gas-phase EI fragmentation pathway PH(CF<sub>3</sub>) + e⁻ → [PH]⁺ + CF<sub>3</sub> + 2e⁻ by CCSD(T)//ωB97X-D3(BJ) (remark: not checked against measurements) → thermodynamic threshold energy at 0 K 12.94 eV